{"formula": "(110) Rb4HfTe4 surface", "sg": "I-42m", "case": "10.5 Å thin film", "xc": "HSE06", "calculated electronic band gap [eV]": 2.91}
{"formula": "Ni2CuAl4", "sg": "R3m", "xc": "r²SCAN", "calculated electronic band gap [eV]": 0.00}
{"formula": "InAl5", "sg": "P4/mmm", "case": "(110) surface, 8.3 Å film", "xc": "LDA", "calculated electronic band gap [eV]": 0.00}
{"formula": "(10-10) barium hafnium sulfide surface", "sg": "R-3c", "case": "6.1 Å thin film", "xc": "HSE06", "calculated electronic band gap [eV]": 2.78}
{"formula": "ordered HgSe0.5S0.5", "sg": "P21/m", "xc": "PBEsol+D3", "calculated electronic band gap [eV]": 1.07}
{"formula": "(11-20) SrVZnF6 surface", "sg": "P312", "case": "5.4 Å thin film", "xc": "vdW-DF-cx", "calculated electronic band gap [eV]": 0.65}
{"formula": "ordered Sn0.5Si0.25Ge0.25O2", "sg": "C2", "xc": "HSEsol", "calculated electronic band gap [eV]": 4.36}
{"formula": "Si2Te2I", "sg": "P-1", "xc": "r²SCAN+D3(BJ)", "remark": "doubtful: the cells may differ in a second way, such as a distortion that only some of them made, so their differences needn't come from the stated change", "calculated electronic band gap [eV]": 1.53}
{"formula": "(110) Mn3Fe3Ni4 surface", "sg": "P4/mmm", "case": "3.5 Å thin film", "xc": "HISS", "calculated electronic band gap [eV]": 0.00}
{"formula": "MgCuZn2Se4", "sg": "I-42m", "xc": "r²SCAN", "calculated electronic band gap [eV]": 0.00}
{"formula": "Ca2PdCuAl4", "sg": "Amm2", "xc": "r²SCAN", "calculated electronic band gap [eV]": 0.00}
{"formula": "ordered Mg0.4Hg0.6Te0.5S0.3Se0.2", "sg": "C2", "xc": "HSE06", "calculated electronic band gap [eV]": 0.82}
{"formula": "ordered RbMo0.5W0.5Cl6", "sg": "R-3m", "xc": "HSE06", "calculated electronic band gap [eV]": 0.65}
{"formula": "CaCuAl", "sg": "Pnma", "xc": "HSE06", "calculated electronic band gap [eV]": 0.00}
{"formula": "ordered In0.25Al0.75P0.75As0.25", "sg": "Cm", "xc": "GW (G0W0 from r²SCAN)", "calculated electronic band gap [eV]": 2.16}
{"formula": "InGaTe3", "sg": "P21/c", "xc": "HSE06", "calculated electronic band gap [eV]": 1.38}
{"formula": "Rb2Co2NiS4", "sg": "Fmmm", "case": "(110) surface, 7.3 Å film", "xc": "HSE12s", "calculated electronic band gap [eV]": 1.16}
{"formula": "(110) Ca2Mg3La surface", "sg": "P4/mmm", "case": "11.0 Å thin film", "xc": "HSE12s", "calculated electronic band gap [eV]": 0.00}
{"formula": "Pb2Bi2AsPO10", "sg": "P1", "xc": "DD-r²SCANH+SOC", "calculated electronic band gap [eV]": 5.18}
{"formula": "NiAuSn4", "sg": "P21/c", "case": "(010) surface, 12.7 Å film", "xc": "HSE06", "calculated electronic band gap [eV]": 0.00}
{"formula": "(100) BaMgO2 surface", "sg": "P4/nmm", "case": "5.9 Å thin film", "xc": "HSE06", "calculated electronic band gap [eV]": 3.53}
{"formula": "V4InAlC2", "sg": "P-6m2", "xc": "HSEsol", "calculated electronic band gap [eV]": 0.00}
{"formula": "(100) NpAl4 surface", "sg": "Imma", "case": "8.8 Å thin film", "xc": "PBEsol", "remark": "not the ground state", "calculated electronic band gap [eV]": 0.00}
{"formula": "(001) Rh2B surface", "sg": "Pnnm", "case": "4.7 Å thin film", "xc": "HSE06", "calculated electronic band gap [eV]": 0.00}